Within PBEsol, Pb4Ge2Se4TeS (space group Amm2) is found to have an E_form of -0.34 eV/atom.